Calculated properties

(110)-oriented W with a (2×1) superstructure of O in threefold hollows (one O per two surface W atoms), reaction RuCp2 → C10H9Ru* + H* (by C-H scission, on the surface's metal atoms; RuCp2 = bis(cyclopentadienyl)ruthenium), supercell area of 1.13 nm² by rev-vdW-DF2//r2SCAN+rVV10 (remark: r2SCAN+rVV10 missed its lab check on barriers) → activation energy from the adsorbed state 0.67 eV, saddle-point energy relative to the isolated reactants 0.05 eV
amorphous HfO2 film surface with an areal OH density of 6.7/nm², (cyclopentadienyl)tris(dimethylamido)hafnium adsorbed on a full inhibitor layer of 1-octanethiol (bound by OctSH + OH* → C8H17S* + H2O; 4.2 per nm²), supercell area of 1.19 nm² by transition-state theory on rev-vdW-DF2//r2SCAN+rVV10 (remark: not checked against measurements; one patch of a glass that a learned potential made; with estimated vibrations) → log10 of the first-order rate constant for molecular desorption in s⁻¹ at 150 °C 12.9
clean TiN(100), reaction [C4H9S]* + Ru(acac)2(CO)2 → [C4H9S]Ru(acac)2(CO)* + CO (Ru(acac)2(CO)2 = bis(acetylacetonato)dicarbonylruthenium) at a full inhibitor layer of butanethiol (bound by BuSH → C4H9S* + ½ H2; 5.6 per nm²), less one molecule per cell,, supercell area of 1.78 nm² by rev-vdW-DF2//r2SCAN+rVV10 (remark: not checked against measurements; a higher saddle may lie on the way; a structure isn't fully relaxed; from a constrained structure, not a true saddle; the products lie above the transition state; the reference layer relaxed to a lower form) → saddle-point energy relative to the isolated reactants 3.05 eV
bare Ru(0001), H2O adsorbed on a full inhibitor layer of benzenethiol (bound by PhSH → C6H5S* + ½ H2; 1.9 per nm²), 1.57 nm² cell, gas at 10 Pa by transition-state theory on r2SCAN+rVV10 (remark: this method missed its lab check on layers' densities and losses) → lg θ_eq for molecular adsorption at 250 °C, with no reactions considered -6.9
clean (111) surface of copper, reaction Ru(chd)(CO)3 → Ru(CO)3* + chd* (Ru(chd)(CO)3 = tricarbonyl(1,3-cyclohexadiene)ruthenium) at a full inhibitor layer of 3-hexyne (bound by hexyne → C6H9* + ½ H2; 2.7 per nm²), less one molecule per cell,, supercell area of 1.48 nm² by r2SCAN+rVV10 (remark: not checked against measurements; the inhibitors move aside, over an unknown barrier; the top may be a constrained point on the way into the layer) → saddle-point energy relative to the isolated reactants -0.44 eV, change in transition-state energy on inhibition, inhibited minus uninhibited, most favourable site on each surface 0.64 eV
amorphous SiO2 with 4.1 F per nm², tetrakis(ethylmethylamido)hafnium adsorbed, 1.45 nm² cell by optB88-vdW//r2SCAN+rVV10 (remark: not checked against measurements; one patch of a glass that a learned potential made; the slab has a lower form) → non-dissociative adsorption energy (negative if bound) -1.54 eV
clean (0001) surface of cobalt, reaction [C4H7O]* + MoCl5 → Cl* + [C4H7O]MoCl4* at a full inhibitor layer of butanal (bound by butanal → C4H7O* + ½ H2; 6.1 per nm²), less one molecule per cell,, supercell area of 1.47 nm² by rev-vdW-DF2//r2SCAN+rVV10 (remark: not checked against measurements; the reference layer relaxed to a lower form; the top may be a constrained point on the way into the layer) → saddle-point energy relative to the isolated reactants 0.01 eV